Computed values

crystal  symmetry  system  functional  remark  result
Mg₃Te₂Se  Cmc2₁  -  r2SCAN+rVV10  -  ΔH_f -1.17 eV per atom
Cu2AsSe3  Fdd2  -  DFT-r2SCAN  -  density ρ 5.46 g/cc; energy relative to competing phases 60 meV/atom; cohesive energy E_c 3.17 eV per atom; DOS at the Fermi level 0.62 per eV per atom
NaAlGeSe4  I222  -  r2SCAN+rVV10  -  density ρ 3.95 g/cc; energy relative to competing phases -6 meV/atom; cohesive energy E_c 3.65 eV per atom
V₆Rh₂₈Cd₇Zn₁₈Si  Cm  -  DFT-r2SCAN  -  magnetic moment per atom 0.00 μ_B/atom
weberite-type Ag₂Te₂O₇  -  -  DFT-HSE06  -  computed bandgap energy 0.67 eV
Li₂MgSiS₄  Pmn2₁  -  DFT-r2SCAN  -  average volume per atom 20.1 Å³/atom
Li2Pd2Be  I4/mmm  -  DFT-r2SCAN  -  K_0 50 GPa
K₇SrAl₈O₁₅N  P1̄  -  DFT-r2SCAN  -  ΔH_f -2.71 eV per atom
Pb₁₆HgZr₁₅O₄₈  P1  -  DFT-HSE06  -  ΔH_f -2.38 eV per atom
Ca₉Ni₈FeO₁₈  C2/m  -  r2SCAN+U  -  magnetic moment per atom 0.00 μ_B/atom
Sb₃(AsN₂)(N₃)₈  P1̄  -  r2SCAN+rVV10  -  density ρ 2.99 g/cc; energy relative to competing phases 640 meV/atom; cohesive energy E_c 3.93 eV per atom
Pd₂SbAs₂P  Pca2₁  (010) face  DFT-r2SCAN  on (010), next to As  H₂S dissociation barrier starting from the gas-phase molecule at the r2SCAN level 0.36 eV; r²SCAN barrier height ΔE‡ for dissociating adsorbed H₂S 0.51 eV; r²SCAN transition state energy for dissociative chemisorption of H₂S 0.36 eV; energy of dissociatively adsorbed H₂S with adjacent fragments, using the r²SCAN functional -0.63 eV